formula, symmetry, system, theory, calculated band gap [eV], expt.
Sb7O5F11, "C2, monoclinic", -, evGW0@r2SCAN, 5.65, -
Al2Cu3, "R-3m, rhombohedral", -, HSEsol, 0.00, "Al2Cu3 (δ): band gap 0 eV (metallic, no gap)"
NaCl-type zinc(II) selenide, -, -, HSE06 hybrid DFT, 0.00, "ZnSe (F-43m): band gap 2.58 eV (298 K, direct)"
Mn6C2O, P-421m, -, HSE12, 0.00, -
ZrAgGa, "P63/mmc, hexagonal", -, r2SCAN meta-GGA, 0.00, -
MgCdRh8Zn4Sn2, "I4/mmm, tetragonal", -, HISS, 0.00, -
In3Ga4SbAs6, Cm, "+2% biaxial strain in the (001) plane, other dimensions held", optB88-vdW, 0.00, -
CsPbInBr5Cl, "P1, triclinic", -, PBEsol+D3, 2.66, -